First-principles data

Compound; Space group; Theory; Lowest Γ-point phonon frequency excluding acoustic modes (imaginary reported as negative) [1/cm]
C18H10Se2; P21/c; HSE06+D3(BJ); 43.33